Calculated properties

With r2SCAN+rVV10//rev-vdW-DF2, we obtain for the reaction Ru(cymene)(chd)* → Ru(cyclo[C(CH(CH2)(CH3))CHCHC(CH3)CHCH])(chd)* + H* on Ru(10-15) precovered with 5.9 CO per nm² (1.69 nm² cell, chd: 1,3-cyclohexadiene, cymene: p-cymene) (remark: the same calculation in rev-vdW-DF2 missed its lab check on clean surfaces' barriers) a ΔΔE_TS (covered − clean, each vs. gas phase) of 1.23 eV.

Calculations on the reaction (CH3)3CNH2* → (CH3)3CNH* + H* on Mo(110) precovered with 2.3 (Cp) per nm² (1.75 nm² cell) with r2SCAN+rVV10//rev-vdW-DF2 (remark: the same calculation in rev-vdW-DF2 missed its lab check on clean surfaces' barriers; the clean surface's cell may differ in width) yield a ΔΔE_TS (covered − clean, each vs. gas phase) of 0.40 eV.

With r2SCAN+rVV10//rev-vdW-DF2, we obtain for splitting of CHCCHC* into CCHC* and CH* on the (111) face of iridium with preadsorbed oxygen at 5.8 × 10¹⁴ cm⁻² (1.03 nm² surface supercell) (remark: the same calculation in rev-vdW-DF2 missed its lab check on clean surfaces' barriers; the barrier may be too high, as the path starts above the reactants' lowest state; the layer rearranges into a higher form than its reference, and a lower one may exist; the clean surface's value is doubtful) a ΔΔE_TS (covered − clean, each vs. gas phase) of 1.39 eV.